DFT results

PBEsol run on BaZnSi (barium zinc silicide) (#194), +1.2% (101̄0) biaxial strain finished: electronic density of states near the Fermi level (within about 0.2 eV) = 0.361 states/eV per atom, strain energy per atom = 2.211 meV per atom, average in-plane stress (σxx + σyy)/2 (tensile > 0) = 1.151 GPa
PBEsol run on Cs₂GeBr₃Cl₂I (#8) finished: ΔHf = -1.3 eV per atom
r2SCAN run on Pd₆AuCu intermetallic (#123) finished: computed E_gap = 0.0 eV
r2SCAN run on lead selenide (#221) finished: cell parameter a = 3.767 angstrom, mass per unit volume = 8.887 g cm⁻³, average distance from each atom to its closest neighbor = 3.263 angstrom [experimental value: PbSe (Fm-3m): density = 8.3 g/cm³]